Calculations on CaYRhPt (P4mm) with r2SCAN yield an atomic volume of 20.5 Å³/atom.

Calculations on Ti2Ir2BiSb (Pm) with r2SCAN yield an atomic volume of 19.9 Å³/atom.

Calculations on AgHg2InTe4 (I-42m) with r2SCAN+rVV10 yield a B/G of 3.28, a longitudinal sound velocity of 2.99 km s⁻¹, a shear wave velocity of 1.39 km s⁻¹, a Debye-averaged speed of sound of 1.57 km s⁻¹, a Debye temperature θD of 144 K and a theoretical minimum κL of 0.31 W m⁻¹ K⁻¹.

With r2SCAN+rVV10, we obtain for alpha-anhydrous magnesium chloride a mean net atomic charge of Mg from Bader analysis of 1.74 e and a mean net atomic charge of Cl from Bader analysis of -0.87 e.

Calculations on Mg3Pt4Sn (I4/mmm) with r2SCAN yield a ρλ figure of merit along the worst transport axis of 18.2 ×10⁻¹⁶ Ω m².

With r2SCAN, we obtain for TiPN3 (P-1) an electric field gradient Vzz at Ti of 4.86 ×10²¹ V/m², an asymmetry parameter of the electric field gradient at Ti of 0.77, a magnitude of CQ(Ti) of 29.0 MHz, a highest nuclear quadrupole resonance frequency of titanium of 5.82 MHz, an electric field gradient Vzz at P of -2.99 ×10²¹ V/m² and an asymmetry parameter of the electric field gradient at P of 0.82.

Calculations on YCuTe2 (P2/m) with r2SCAN+rVV10 yield an incompressibility of 50 GPa.

Calculations on Cu2CdGeSe4 (Pc) with r2SCAN yield a slope of Eg versus pressure of 45.1 meV/GPa, a computed derivative of the band gap with respect to ln V of -2.82 eV, a computed aV (lowest direct gap) of -2.82 eV and a bulk modulus −V(∂P/∂V) of 62.4 GPa.

Calculations on NbNi9Ga2 (P4/mmm) with r2SCAN yield a CIELAB lightness L* of 83, a redness (a*) of 1, a yellowness (b*) of 3 and a metric chroma C*ab of 3.

Calculations on Ca6HfS8 (Fm-3m) with r2SCAN yield a conduction-band effective mass of 0.66 mₑ.

With r2SCAN, we obtain for SrIrAs2 (R-3m) a DOS at EF with SOC of 0.42 per eV per atom.

With r2SCAN+rVV10, we obtain for Ba4Pd2Bi5 (P2/m) a R(450 nm) of 47 %, a R(550 nm) of 44 %, a R(633 nm) of 46 % and a R(650 nm) of 46 %.